Compound, System, Theory, Remark, Transition level above valence band of 4H-SiC (+2/+1) [eV]
N on C's site with added H near the interface of SiO2 on 4H-SiC(11-20), 2.4 Å into the 4H-SiC from interface 1, HISS, one site in one model; a metastable level in HSE06; the passivant doesn't stay bonded at the defect; its depth differs with its charge; the same calculation in HSE06 missed its lab check, 0.88